Simulation summary

[r2SCAN] orthorhombic ScTiPt2 (Pmmn): atomic volume = 17.2 Å3/atom
[HSE06] orthorhombic NaLiB4O7 (Fdd2): computed E_g (direct) = 7.87 eV